Calculated properties

Q: What does rev-vdW-DF2//r2SCAN+rVV10 give for RuO4 adsorbed on a full inhibitor layer of butanoic acid (bound by nPrCOOH → C4H7O2* + ½ H2; 6.1 per nm²), less one molecule per cell, on bare Cu(111) slab (1.48 nm² of surface per supercell) (remark: not checked against measurements; it binds more strongly between the inhibitors; the adsorbed precursor is ionized, so this holds only at about one per cell)?
A: The molecular adsorption energy (negative if bound) is -0.63 eV.

Q: What does optB88-vdW//r2SCAN+rVV10 give for MoO2Cl2 adsorbed on a full inhibitor layer of trichloro(propyl)silane (bound by Si(nPr)Cl3 + H* → SiC3H7Cl2* + HCl; 2.7 per nm²) on non-crystalline Al₂O₃ with 7.2 surface OH groups per square nanometer (1.11 nm² of surface per supercell) (remark: not checked against measurements; one patch of a glass that a learned potential made; the slab has a lower form)?
A: The molecular adsorption energy (negative if bound) is -0.86 eV.